With r2SCAN+U, we obtain for Ba2Cu2CrF12 in P-1, #2 a nearest-neighbour Cr–F distance of 1.80 Å, a nearest-neighbour Cu–F distance of 1.86 Å and a nearest-neighbour Ba–F distance of 2.71 Å.
With r2SCAN+rVV10, we obtain for BaAg6Cl12 in R-3 a nearest-neighbour Ag–Cl distance of 2.48 Å and a nearest-neighbour Ba–Cl distance of 3.22 Å.
With r²SCAN, we obtain for Cu6Au2Ga in C2/m, #12 a Cu–Cu nearest-neighbor distance of 2.40 Å, a nearest-neighbour Cu–Ga distance of 2.49 Å and a nearest-neighbour Au–Ga distance of 2.63 Å.
With r²SCAN, we obtain for ordered Ta0.5Nb0.5RuSb in Pm, #6 a nearest-neighbour Ru–Sb distance of 2.66 Å, a nearest-neighbour Ta–Ru distance of 2.66 Å and a nearest-neighbour Nb–Ru distance of 2.67 Å.
With r²SCAN, we obtain for RuIrGaAl in F-43m, #216 a nearest-neighbour Ir–Ga distance of 2.59 Å, a nearest-neighbour Ru–Al distance of 2.59 Å and a nearest-neighbour Ru–Ga distance of 2.59 Å.
With r2SCAN+rVV10, we obtain for C7H11NOS in P-1, #2 a nearest-neighbour H–N distance of 1.03 Å, a nearest-neighbour C–H distance of 1.09 Å, a nearest-neighbour C–O distance of 1.24 Å and a nearest-neighbour C–S distance of 1.82 Å.
With r²SCAN, we obtain for Rb2LaNpO6 in Fm-3m, #225 a nearest-neighbour Np–O distance of 2.02 Å, a nearest-neighbour La–O distance of 2.40 Å and a nearest-neighbour Rb–O distance of 3.13 Å.
Calculations on C28H12F2I2N4S12 in P-1, #2 with r2SCAN+rVV10 yield a nearest-neighbour C–H distance of 1.08 Å, a nearest-neighbour C–N distance of 1.16 Å, a C–C nearest-neighbor distance of 1.34 Å, a nearest-neighbour C–F distance of 1.35 Å, a nearest-neighbour C–S distance of 1.73 Å and a nearest-neighbour C–I distance of 2.08 Å.